Computed values

| crystal | space group | method | calculated band gap [eV] | measured |
|---|---|---|---|---|
| cubic Ba3Cl2Ga2O5 | I213, #199 | r2SCAN | 4.17 | - |
| tetragonal H2OSb4Sr8 | I4/mmm, #139 | HSE06 | 1.62 | - |
| rhombohedral CaZr(BO3)2 (calcium zirconium borate) | R-3, #148 | HSE06 | 6.29 | - |
| tetragonal Cu12K4Se11 | I-42m, #121 | r2SCAN+rVV10 | 0.00 | - |
| monoclinic SbSe2Tl | Cm, #8 | HSE06 | 0.64 | SbSe2Tl (monoclinic, P21): band gap = 0.82 eV (single crystal) |
| orthorhombic O4SiSn2 | Cmcm, #63 | HSE06 | 1.86 | - |
| BaSn4O2(BO3)2 | C2/c | HSE06 | 1.85 | - |
| Pt3Ge | I4/mcm | r2SCAN | 0.00 | - |